Calculated properties

bare TiN(100), reaction HBpin → B(pin)* + H* (HBpin = pinacolborane), 1.16 nm² cell by rev-vdW-DF2//r²SCAN+rVV10 (remark: not checked against measurements) -> reaction energy (from the separated reactants to the adsorbed products) -0.55 eV
gas-phase electron-impact dissociative ionization e + CHF2CF2CH2F → CHF2CFCH2F⁺ + F + 2e, parent molecule: 1,1,2,2,3-pentafluoropropane by PBE0-D3(BJ)//ωB97X-D3(BJ) -> thermochemical threshold energy at 0 K 13.57 eV
Y–O bond cleavage in YCl2(H2O)-OY(OH)2(H2O) (a cluster model of Y2O3) by H2O2 in aqueous solution with the reagent's O–O bond left intact, explicit solvation by 3 further H2O, 1 mol dm⁻³ etchant, mechanism in which the metal first coordinates the new ligand by LC-ωPBE-D3(BJ)/SMD//B3LYP-D4 (remark: this method missed its lab check; includes the metal's uptake of water; the metal may hold too few waters; forms with a further bridge, which can be much lower, were left out) -> Gibbs energy of the reactant complex relative to the separated reactants (25 °C) -80.1 kJ/mol, Gibbs energy of the first transition state relative to the separated reactants (Y-O forms, 25 °C) -50.2 kJ/mol, Gibbs energy of the first intermediate relative to the separated reactants (with the bond whole and a new group other than water on the metal, 25 °C) -77.0 kJ/mol, Gibbs energy of the second intermediate relative to the separated reactants (with the bond whole and a new group other than water on the metal, 25 °C) -86.0 kJ/mol, Gibbs energy of the third transition state relative to the separated reactants (2 H transfers, 25 °C) -55.0 kJ/mol, Gibbs energy of the third intermediate relative to the separated reactants (with the bond whole and a new group other than water on the metal, 25 °C) -54.6 kJ/mol
bare Cu(111) surface, reaction [CHO2]* + HfCp(NMe2)3 → NMe2* + [CHO2]Hf(C5H5)(NMe2)2* (HfCp(NMe2)3 = (cyclopentadienyl)tris(dimethylamido)hafnium) at a full inhibitor layer of HCOOH (bound by HCOOH → CHO2* + ½ H2; 6.7 per nm²), less one molecule per cell,, lateral cell area: 1.48 nm² by rev-vdW-DF2//r²SCAN+rVV10 (remark: not checked against measurements; an unconfirmed saddle) -> transition-state energy (relative to the separated reactants) -0.29 eV, activation barrier (from the adsorbed state) 0.51 eV
substitutional Y on the Ta site in amorphous Ta2N, unweighted average over sites by RPBE on r²SCAN geometries (remark: not checked against measurements; a learned potential made the glass) -> substitution energy (against bulk Y and bulk Ta) 0.26 eV
β-Si3N4(0001) with 6.0 NH2/nm² and 6.0 NH/nm², band of the Si-N stretch of NH2 bonded to Hf and Si (mixed with the motion of the slab's own bonds; 4 modes per cell) at the reacting site after the step N-HfCl3* + NH3 → N-HfCl2(NH2)* + HCl (earlier: HfCl4 binds at N-H and loses Cl as HCl), lateral cell size 1.5 nm² by DFT-PBEsol (remark: not checked against measurements; the product may have lower forms; less sure, as it couples to atoms that were held; rough, from few k-points) -> infrared intensity (per cell, summed over both in-plane directions) 680 km/mol
monoclinic gallium sesquioxide, C substituting for O, charge +1, spin 1/2, on the O site with 3 Ga at a mean 1.87 Å, about Cs symmetry, nucleus: O with 4 Ga at 1.83 to 2.10 Å, 2.72 Å from the atom with the most spin, mean of 2 alike by PBEsol on HSE06 geometries (remark: this charge is never the stable one) -> isotropic ¹⁷O hyperfine coupling a -10.2 MHz, axial ¹⁷O hyperfine coupling b (A∥ = a + 2b) -8.13 MHz, quadrupole coupling eQVzz/h of ¹⁷O -2.50 MHz, net spin on the atom (in its Voronoi cell) 0.049 electrons
cubic Au (gold) (Fm-3m), Au vacancy at the unstable stacking fault for 1/6[11-2](111) slip by DFT-r2SCAN (remark: not checked against measurements) -> segregation energy (on the site nearest the fault plane, negative if bound) 0.092 eV, segregation energy (on the lowest site near the fault, negative if bound) 0.004 eV
non-crystalline In–Ga–Zn oxide with [In]:[Ga]:[Zn] = 1:1:2, O atom (neighbours Ga at 1.89 Å (which has 3 O), Zn at 1.98 Å (4 O), Zn at 2.07 Å (4 O), In at 2.27 Å (6 O); 2.43 Å from the defect) at an O vacancy (charge 0; the missing O was bonded to 2 Ga and 1 Zn; nearest metals Ga at 1.4 Å, Ga at 1.4 Å, Zn at 2.1 Å, In at 3.1 Å and Zn at 3.2 Å), broadened by 1 eV, energy scale aligned to the experimental peak of ZnO by LAK with a full core hole on r²SCAN geometries (remark: such values missed their lab check; a learned potential made the glass) -> onset of the O K-edge absorption (where the cross-section reaches 0.25 Mb) 532.07 eV, centroid of the O K-edge absorption (over 528 to 548 eV) 538.53 eV, peak energy of the O K-edge absorption (1st of 2 peaks) 533.5 eV, peak energy of the O K-edge absorption (2nd of 2 peaks) 544.7 eV
anatase TiO2 with 2 Sc for Ti and 2 interstitial Li in 8 formula units, lowest arrangement found, stress-free, space group P-1, the ideal anatase cell's axes a ≤ b, single domain at 0 K and fixed strain by DFT-PBEsol (remark: the same calculation in r2SCAN+rVV10 missed its lab check; functionals give different space groups; seems to include a switch that may be irreversible) -> permittivity between fields of ±1 MV/cm (along b) 138, polarization induced by 1 MV/cm (along b) 12.13 μC/cm², energy density stored at 1 MV/cm (along b) 4.44 J/cm³
the reaction H2O* → OH* + H* on Mo(110) precovered with 2.7 CH2CHCH2 per nm², 1.12 nm² cell by optB88-vdW//rev-vdW-DF2 (remark: not checked against measurements) -> reaction energy (each species adsorbed separately) -1.42 eV
P-doped 3C-SiC (F-43m) with 3.12% of the C sites substituted (1.5×10²¹ cm⁻³), periodic charge-neutral doping, pristine r2SCAN lattice constants, SOC not included by HSE06 on r²SCAN geometries (remark: this method missed its lab check) -> optical effective mass (undoped host with as many electrons in rigid bands) 0.362 m_e, unscreened plasma energy (undoped host with as many electrons in rigid bands) 2.40 eV